Crystal & Space group & Method & Maximum altermagnetic spin splitting [eV] & Mean altermagnetic band splitting [eV] & E(lowest non-altermagnetic order) − E(lowest altermagnetic order) [meV per magnetic atom] \\
\hline
lithium manganese dioxide & I4$_1$/a & r2SCAN+U & 0.32 & 0.062 & 8.6 \\